DFT results

We ran transition-state theory on optB88-vdW//r²SCAN+rVV10 on the reaction Mo(CO)6 → Mo(CO)5* + CO* at a full inhibitor layer of C6H6 (bound by C6H6 → C6H5* + ½ H2; 2.6 per nm²), less one molecule per cell, on bare molybdenum(110) (surface cell area 1.54 nm², p = 10 Pa) (remark: not checked against measurements; no saddle was found; the products lie above the transition state; with estimated vibrations) and found that its log10 of the gross forward rate per site in s⁻¹ at 250 °C, not corrected for the reverse reaction is 4.2.